Simulation summary

vdW-DF-cx run on Sr5Ca3Ni4 (space group P1) (remark: doubtful: it includes the strain energy of another functional's geometry) finished: energy of mixing from Ca2Ni and Sr2Ni in the C2/m structure = 0.726 meV/atom